Calculated properties

## orthorhombic intermetallic LiAg3 in Fmmm
DFT-PBEsol results
density of states within about 0.4 eV of the Fermi level: 0.279 states/eV per atom

## monoclinic intermetallic In6Al in C2/m, neutral interstitial H, 35-atom cell
DFT-r2SCAN results
density of states within about 0.4 eV of the Fermi level: 0.411 states/eV per atom